Calculated properties

r2SCAN with the gap of HSE06, with independent particles run on Hf3TiO2N4 in Ibca finished: 532 nm k value of the film = 0.00, refractive index n of the film at 532 nm = 2.90
r2SCAN with the gap of HSE06, with independent particles run on TiLa3N4F in I4/mcm finished: 532 nm k value of the film = 0.01, refractive index n of the film at 532 nm = 2.92
r2SCAN with the gap of HSE06, with independent particles run on La3Ti2Ge4N11 in P4bm finished: 532 nm k value of the film = 0.00, refractive index n of the film at 532 nm = 2.50